First-principles data

- cyclic C(CCH)CCHCHCHCH adsorbed on the Mo(110) surface: rev-vdW-DF2 net Bader charge on the adsorbate -2.14 e, work function change on adsorption (one adsorbate per 1.12 nm²) -0.53 eV, highest harmonic wavenumber of the adsorbate 3063 cm-1
- amorphous SiO2 bearing 4.1 Si-CH3 per nm², with adsorbed C2H4, adsorbed as the whole molecule, 0.69 per square nanometre: r²SCAN+rVV10 (remark: one small patch, and a learned potential made the glass; at best metastable, as a reacted form is lower in r2SCAN+rVV10) net Bader charge on the adsorbate 0.01 e, vacuum level shift on adsorption 0.02 eV